gallium phosphide, (Cd_Ga + Cd_Ga) complex, charge -1, spin 1/2, about C2v symmetry, nucleus: Cd with 4 P at 2.48 to 2.52 Å, part of the defect, 2.52 Å from the atom with the most spin, mean of 2 alike by HSE06 hybrid DFT (remark: the isotropic part lacks core polarization) => principal ¹¹¹Cd hyperfine value (smallest in size) 81.8 MHz, principal ¹¹¹Cd hyperfine value (middle in size) 155 MHz, principal ¹¹¹Cd hyperfine value (largest in size) 169 MHz
carbon (No. 227), point defect Cd_C, charge -1, spin 1/2, about C3v symmetry, nucleus: Cd with 12 C at 1.90 to 2.60 Å, part of the defect, 1.94 Å from the atom with the most spin by HSE06 hybrid DFT (remark: the isotropic part lacks core polarization) => principal ¹¹¹Cd hyperfine value (smallest in size) 2.85 MHz, principal ¹¹¹Cd hyperfine value (middle in size) 491 MHz, principal ¹¹¹Cd hyperfine value (largest in size) 491 MHz